Simulation summary

hybrid DFT (HSE06) run on RuNaO₃ in Pnma, No. 62 finished: theoretical VBM–CBM gap = 1.37 eV
r²SCANh run on Ga₂K₂Te₃ in R32, No. 155 finished: theoretical VBM–CBM gap = 1.97 eV
r²SCAN+rVV10 run on ordered Hg₀.₅Zn₀.₅As₂ in P1, No. 1 finished: theoretical VBM–CBM gap = 0.10 eV
hybrid DFT (HSE06) run on LuCuZnAs2 in P3m1 finished: theoretical VBM–CBM gap = 0.55 eV
DFT (r2SCAN) run on BaClF₅ in P2₁/m, No. 11 finished: theoretical VBM–CBM gap = 4.00 eV
hybrid DFT (HSE06) run on Mn2ZrO6 in P42/mnm finished: theoretical VBM–CBM gap = 2.02 eV
DFT (r2SCAN) run on VHfAlO₆ in Cm, No. 8 finished: theoretical VBM–CBM gap = 2.22 eV
hybrid DFT (HSE06) run on Cu2MgGeSe4 in Pc finished: theoretical VBM–CBM gap = 1.36 eV
DFT (r2SCAN) run on Ti6IrCu in P21/m finished: theoretical VBM–CBM gap = 0.00 eV
DFT (r2SCAN) run on MoGaYO₆ in P3̄1c, No. 163 finished: theoretical VBM–CBM gap = 2.50 eV
hybrid DFT (HSE06) run on Pd₂CuRb₂S₄ in Pm, No. 6 finished: theoretical VBM–CBM gap = 1.49 eV
hybrid DFT (HSE06) run on PbCsBSe₃ in P6₃/mmc, No. 194 finished: theoretical VBM–CBM gap = 0.97 eV
hybrid DFT (HSE06) run on Fe₂GeO₅ in Ima2, No. 46 finished: theoretical VBM–CBM gap = 4.08 eV
r²SCAN+rVV10 run on AlNbIrTe5 in P21/m finished: theoretical VBM–CBM gap = 0.00 eV
r²SCAN+rVV10 run on WVN₃ in Pca2₁, No. 29 finished: theoretical VBM–CBM gap = 0.37 eV
hybrid DFT (HSE06) run on HgNdCsPo₃ in Cmcm, No. 63 (remark: 4f levels left out) finished: theoretical VBM–CBM gap = 0.95 eV